formula & symmetry & case & functional & result \\
\hline
lithium orthotellurate & R-3 & +3.6% isotropic strain within the (0001) plane & HSE06@PBE & calculated electronic band gap 4.69 eV \\
SnGe2N4 & P21/m & -1.5% biaxial strain in the (100) plane & DFT (PBEsol) & strain energy 5.068 meV atom⁻¹; mean in-plane stress σ$_∥$ (positive = tensile) -3.803 GPa \\